Computed values

[GGA-PBEsol] HfSiS in P4/nmm, (100) surface, 8.8 Å film: surface energy = 1.81 J/m2
[r2SCAN+rVV10] β-Sn3N4 in P63/m, (0001) surface, 8.6 Å film (remark: doubtful: it includes the strain energy of another functional's geometry): surface energy = 2.00 J/m2
[GGA-PBEsol] trigonal Ge3 Si2 Sn1 in P3m1, no. 156, neutral Si monovacancy (site 2 of 4), 48-atom supercell, referenced to the pure elements: defect formation energy = 2.31 eV
[SevenNet-l3i5 (machine-learned potential)] cubic Re1 Ru1 Ta2 in Fm-3m, no. 225, (110) slab, 4.5 Å thick film: surface energy = 1.98 J/m2
[r²SCAN] Sc3Ga2Al3N8 in Pm (remark: doubtful): hole mass (harmonic mean over directions) = 4.469 m_e
[GGA-PBE] rhombohedral Au4 Cu1 in R-3m, no. 166, Pt at the Au position (next to 12 Au), site fraction 1/28: substitution energy = 0.09 eV
[LDA] trigonal Cd3 Se1 Te2 in P3m1, no. 156, (11-20) slab, 8.9 Å thick film: ionization energy = 5.52 eV
[GGA-PBEsol] hexagonal Mo1 N3 W2 in P-6m2, no. 187: lowest optical phonon at the zone centre (negative if imaginary) = 84.59 cm⁻¹
[HSE06@PBE] Ba1 S2 Sn1, (010)-oriented slab, about 12 Å thick, with calcium in place of the outermost barium: calculated band gap = 2.43 eV
[MACE-MPA-0 (machine-learned potential)] rhombohedral C3 Ge1 Si3 Sn1 in R3m, no. 160: energy of formation = 0.24 eV/atom
[PET-OMat-S (machine-learned potential)] orthorhombic ordered PtGe0.5Si0.5 in Pmn2_1, no. 31, (100) slab, 7.3 Å thick film: surface energy = 1.18 J/m2
[GGA-PBEsol] cuprite-type silver oxide, (111) slab, 5.4 Å thick film: mean distance to the nearest neighbour = 2.045 Å, distance between the film's outermost nuclei = 4.168 Å, shortest distance between two atoms = 2.018 Å